Calculated properties

regular network In-O bond near the interface of a-InGaZn₄O₇ with an a-HfO₂ overlayer, 0.7 Å into the amorphous InGaZn4O7 from interface 2, total charge 0, reaction: In-O + H2 → In-H + H-O
functional: RPBE
remark: one path at one site in one model; not checked against measurements
forward barrier: 1.42 eV
reverse barrier: 1.11 eV
reaction energy (final less initial state): 0.31 eV

an O vacancy near the interface of orthorhombic Hf0.5Zr0.5O2(100) on amorphous SiO2, 0.3 Å into the orthorhombic Hf0.5Zr0.5O2 from interface 1, total charge 0, reaction: the O vacancy + H2 → 2 H on its cations
functional: RPBE
remark: one path at one site in one model; the bonds that change differ from those named; the reactants have a lower arrangement; not checked against measurements
forward barrier: 1.03 eV
reaction energy (final less initial state): -0.63 eV

SiO₂/Si₀.₇₅Ge₀.₂₅(110) interface with the Si₀.₇₅Ge₀.₂₅ strained to Si, Si dangling bond (backed by three Si, a centre of the Pb family) near the interface, 0.9 Å into the Si0.75Ge0.25 from interface 1, total charge +1, reaction: Si-H + H on an anion → bare Si + H2
functional: r2SCAN
remark: one path at one site in one model; the same calculation in HSE06 missed its lab check
forward barrier: 0.65 eV
reverse barrier: 0.41 eV
reaction energy (final less initial state): 0.25 eV

a Si dangling bond (backed by two O and one Si) near the interface of SiO2 on Si(110), 1.4 Å into the amorphous SiO2 from interface 1, total charge 0, reaction: Si-H + H2O → Si-OH + H2
functional: r2SCAN+rVV10
remark: one path at one site in one model; not checked against measurements
forward barrier: 1.65 eV

oxygen vacancy (V_O) close to the interface between amorphous HfO₂ and amorphous In₃GaZn₂O₈, 0.1 Å into the amorphous HfO2 from interface 1, total charge +2, reaction: H in the O vacancy + H on a nearby anion → the vacancy + H2
functional: HSE06
remark: one path at one site in one model; not checked against measurements
forward barrier: 0.57 eV

AsGaIn≡As• near Al₂O₃ on As-terminated In₀.₅Ga₀.₅As(001), 1.3 Å into the In0.5Ga0.5As from interface 1, the upper As-terminated (001) face of In0.5Ga0.5As against Al2O3, total charge 0, reaction: As• + H2O → As-OH + H
functional: r2SCAN+rVV10
remark: one path at one site in one model; the released atom ends up bonded, not free; an end point may not be fully relaxed; more than one step, with one saddle converged; the path dips below its start; not checked against measurements
forward barrier: 1.75 eV

regular Al-O bond near the interface of Al2O3 on Ga-terminated GaAs(001), 1.2 Å into the amorphous Al2O3 from interface 1, the upper cation-terminated (001) face of GaAs against Al2O3, total charge 0, reaction: Al-O + HF → Al-F + H-O
functional: HSE06
remark: one path at one site in one model; the bonds that change differ from those named; may include a change elsewhere in the stack; the start is hardly a minimum; not checked against measurements
forward barrier: 0.02 eV
reaction energy (final less initial state): -1.55 eV

normal In-O bond near the amorphous SiO₂/amorphous InGaZnO₄ interface (model 2), 0.4 Å into the amorphous SiO2 from interface 1, total charge 0, reaction: among the atoms of In-O + H2, a step that breaks H-H and forms In-H and O-H
functional: HISS
remark: one path at one site in one model; a more direct path may be much lower; not checked against measurements
forward barrier: 1.68 eV
reverse barrier: 0.39 eV

silicon dangling bond with two N neighbors and one O neighbor, near the interface between Si(001) and Si₂N₂O, 3.4 Å into the amorphous Si2N2O from interface 2, total charge 0, reaction: Si• + H2 → Si-H + H
functional: LC-ωPBE
remark: one path at one site in one model; the released atom ends up bonded, not free; an end point may not be fully relaxed; not checked against measurements
forward barrier: 0.85 eV

an As dangling bond (backed by three Ga) near the interface of HfO2 on GaAs(110), 1.2 Å into the GaAs from interface 2, the lower (110) face of GaAs against HfO2, total charge +1, reaction: among the atoms of As-H + H on an anion, a step that breaks As-H and O-H and forms As-H and As-H
functional: HISS
remark: one path at one site in one model; a more direct path may be much lower; not checked against measurements
forward barrier: 1.77 eV

Si dangling bond with threefold C back-bonding near the nitrided SiO₂/4H-SiC interfaces on the polar c-plane faces, 0.7 Å into the 4H-SiC from interface 1, the Si face, (0001), of 4H-SiC against nitrided SiO2, total charge 0, reaction: Si-H → bare Si + H on a nearby anion
functional: RPBE
remark: one path at one site in one model; the same calculation in HSE06 missed its lab check
forward barrier: 3.58 eV
reverse barrier: 0.22 eV
reaction energy (final less initial state): 3.36 eV

a regular In-O bond near the interface of amorphous HfO2 on amorphous In2O3, 0.5 Å into the amorphous In2O3 from interface 1, total charge 0, reaction: among the atoms of In-O + H2, a step that breaks In-O, In-O, In-O, In-O, In-O, In-O and H-H and forms In-O, In-O, In-O, In-H, In-H, In-O, In-O, In-O and O-H
functional: RPBE
remark: one path at one site in one model; a more direct path may be much lower; not checked against measurements
forward barrier: 0.89 eV
reverse barrier: 1.21 eV

an O vacancy near the interface of amorphous HfO2 on amorphous InGaZnO4, 2.6 Å into the amorphous InGaZnO4 from interface 2, total charge 0, reaction: the O vacancy + H2 → 2 H on its cations
functional: HSE06
remark: one path at one site in one model; not checked against measurements
forward barrier: 0.58 eV
reverse barrier: 1.13 eV
reaction energy (final less initial state): -0.55 eV

a Si dangling bond (backed by three Si) near the interface of Al2O3 on Si(001), 0.5 Å into the Si from interface 2, the lower (001) face of Si against Al2O3, total charge 0, reaction: Si• + H2O → Si-OH + H
functional: LC-ωPBE
remark: one path at one site in one model; the released atom ends up bonded, not free; an end point may not be fully relaxed; the path dips below its start; not checked against measurements
forward barrier: 1.02 eV

Si dangling-bond defect backed by Ge, O and Si, one each, near the interface of HfO₂/SiO₂ on Si₀.₇₅Ge₀.₂₅(001) strained to Si, 0.6 Å into the Si0.75Ge0.25 from interface 1, the upper (001) face of Si0.75Ge0.25 against SiO2, total charge -1, reaction: Si-H + H in a bond of the channel → bare Si + H2
functional: HISS
remark: one path at one site in one model; the bonds that change differ from those named; an end point may not be fully relaxed; more than one step, with one saddle converged; the same calculation in HSE06 missed its lab check
forward barrier: 0.22 eV
reverse barrier: 1.25 eV

near-interface N dangling bond back-bonded to two Si for Si₃N₄ on polar GaN faces, 2.7 Å into the amorphous Si3N4 from interface 1, the Ga face, (0001), of GaN against Si3N4, total charge 0, reaction: N• + H2 → N-H + H
functional: LC-ωPBE
remark: one path at one site in one model; the bonds that change differ from those named; the released atom ends up bonded, not free; not checked against measurements
forward barrier: 0.73 eV
reverse barrier: 2.36 eV
reaction energy (final less initial state): -1.63 eV

a regular O atom near the interface of amorphous HfO2 on amorphous InGa3Zn2O8, 0.7 Å into the amorphous InGa3Zn2O8 from interface 2, total charge +1, reaction: O-H → H on another O, sought towards the channel's middle
functional: r2SCAN
remark: one path at one site in one model; an end point may not be fully relaxed; not checked against measurements
forward barrier: 0.13 eV

a Si dangling bond (backed by three Si) near the interface of HfO2 on Si(001), 0.7 Å into the Si from interface 2, the lower (001) face of Si against HfO2, total charge 0, reaction: Si• + H2 → Si-H + H
functional: HISS
remark: one path at one site in one model; the bonds that change differ from those named; the released atom ends up bonded, not free; the same calculation in HSE06 missed its lab check
forward barrier: 0.86 eV
reverse barrier: 0.89 eV
reaction energy (final less initial state): -0.03 eV

interfacial Ge dangling bond (Si₂Ge back-bonds) at SiO₂ on unstrained Si₀.₂₅Ge₀.₇₅(001), 0.9 Å into the Si0.25Ge0.75 from interface 1, total charge +1, reaction: Ge-H + H on an anion → bare Ge + H2
functional: HISS
remark: one path at one site in one model; the reactants have a lower arrangement; the same calculation in HSE06 missed its lab check
forward barrier: 0.41 eV
reaction energy (final less initial state): -0.09 eV

a Si dangling bond (backed by three Si) near the interface of HfSiO4 on Si(001), 0.5 Å into the Si from interface 2, the lower (001) face of Si against HfSiO4, total charge 0, reaction: Si• + H2 → Si-H + H
functional: RPBE
remark: one path at one site in one model; the released atom ends up bonded, not free; an end point may not be fully relaxed; more than one step, with one saddle converged; the same calculation in HSE06 missed its lab check
forward barrier: 1.11 eV

N DB with three Ga back bonds near the Si₃N₄/Al₀.₂₅Ga₀.₇₅N interfaces on the polar faces, 0.9 Å into the Al0.25Ga0.75N from interface 2, the N face, (000-1), of Al0.25Ga0.75N against Si3N4, total charge 0, reaction: N-H + H′2 → N-H′ + HH′
functional: r2SCAN
remark: one path at one site in one model; an end point may not be fully relaxed; more than one step, with one saddle converged; not checked against measurements
forward barrier: 0.86 eV

oxygen vacancy (V_O) close to the interface between amorphous HfO₂ and amorphous SiO₂, 5.4 Å into the amorphous SiO2 from interface 1, total charge 0, reaction: Si-Si + H2 → Si-H + H-Si
functional: RPBE
remark: one path at one site in one model; not checked against measurements
forward barrier: 3.53 eV

O vacancy in the near-interface region of SiO₂ on polar-face Al₀.₂₅Ga₀.₇₅N, 1.0 Å into the amorphous SiO2 from interface 1, the metal face, (0001), of Al0.25Ga0.75N against SiO2, total charge +1, reaction: H in the O vacancy → the vacancy + H on a nearby anion
functional: r2SCAN
remark: one path at one site in one model; not checked against measurements
forward barrier: 1.92 eV
reverse barrier: 0.07 eV
reaction energy (final less initial state): 1.85 eV

regular network Al-O bond near the interface of a-InGaZn₄O₇ with an a-Al₂O₃ overlayer, 0.9 Å into the amorphous Al2O3 from interface 1, total charge 0, reaction: Al-O + H2 → Al-H + H-O
functional: HISS
remark: one path at one site in one model; the reactants have a lower arrangement; not checked against measurements
forward barrier: 1.02 eV
reaction energy (final less initial state): 0.54 eV